MACE-MPA-0 (machine-learned potential) gives Fe2Ni3 (Immm) a V/N of 11.3 Å³/atom.

DFT-PBEsol predicts that the (100) face of monoclinic HfZr2N3 (C2/m, monoclinic) (t_film = 20.6 Å) has a work function Φ of 2.49 eV.

DFT-HSE06 gives an I substitutional on Se (I_Se) in antifluorite Li2Se (1 of 16 replaced) a computed width of the largest electronic gap close to EF of 3.556 eV and a computed ε(lowest unoccupied) − ε(highest occupied) of 0.000 eV.

optB88-vdW predicts that a neutral Sb monovacancy (V_Sb) (site 1 of 2) in trigonal Ga3AsSb2 (P3m1, trigonal) (supercell size: 24 atoms) (remark: doubtful) has a D(E) averaged from about 0.4 eV below to about 0.4 eV above EF of 0.168 states/eV per atom.

DFT-PBEsol gives the (0001) face of hexagonal Mn3Sn (P63/mmc, hexagonal) (t_film = 8.5 Å) a ⟨dNN⟩ of 2.515 angstrom, a slab thickness d between the centres of the outermost atoms of 6.924 angstrom and a shortest interatomic distance of 2.422 angstrom.

DFT-PBEsol gives orthorhombic IrCu5Al6 (Pmmm, orthorhombic) an a-axis lattice constant of 2.962 angstrom, a length of lattice vector b of 6.016 angstrom and a unit-cell edge length c of 8.730 angstrom.

DFT-r2SCAN predicts that Na3Au (Fm-3m) has a V/N of 23.8 Å³/atom.

DFT-HSE06 gives triclinic Si9Ge3N16 (P1, triclinic) a computed width of the largest electronic gap close to EF of 5.621 eV and a computed ε(lowest unoccupied) − ε(highest occupied) of 5.621 eV.

DFT-r2SCAN gives a Cl substitutional on Se (Cl_Se) in rhombohedral CdHgSeTe (R3m, rhombohedral) (1 of 7 replaced) a substitution energy E_sub of 0.25 eV.

PET-MAD-S 1.6 (machine-learned potential) predicts that LaRu3B2 (P6/mmm) has a bulk modulus B0 of 185 GPa.

RPBE predicts that the (001) face of orthorhombic Mg4ZnO5 (Immm, orthorhombic) (t_film = 22.4 Å) has a computed band gap of 2.06 eV.

DFT-PBE predicts that P substituting for C in PbGeCSi (R3m) (14.3% P) has an a-axis lattice constant of 3.927 angstrom, a unit-cell edge length c of 19.16 angstrom, a mean nearest-neighbor distance dNN of the dopant site of 2.254 angstrom and a relative variation of the volume per atom of 4.075 %.

DFT-PBE gives Hg substituting for Al in OsAl2 (I4/mmm) (under -1.6% of biaxial strain in the (001) plane, 1 in 32) an a-axis lattice constant of 3.133 angstrom, a unit-cell edge length c of 8.517 angstrom, an average distance from the dopant site to its 14 nearest neighbors of 2.857 angstrom and a relative variation of the volume per atom of 0.908 %.

DFT-PBE predicts that In8As3PSb4 (P3m1) has a mass per unit volume of 5.288 g/cm³, a ⟨dNN⟩ of 2.705 angstrom, an a-axis lattice constant of 9.009 angstrom, a unit-cell edge length c of 7.421 angstrom, a mean bond length at the P site for 4-fold coordination of 2.650 angstrom and a mean bond length at the As site for 4-fold coordination of 2.728 angstrom.

optB88-vdW predicts that the (10-10) face of NiAs-type PtSn (t_film = 7.1 Å) has a D(E) averaged from about 0.2 eV below to about 0.2 eV above EF of 0.508 states/eV per atom.

PBE+D3 predicts that the (100) face of monoclinic AgCu2Al3O6 (C2/m, monoclinic) (t_film = 12.9 Å) has a computed minimum direct band gap of 0.467 eV.